- Ti₃Fe₂Pd (P4/mmm, no. 123), biaxially strained by +3% in the (001) plane: r²SCAN average volume per atom 14.0 A^3/atom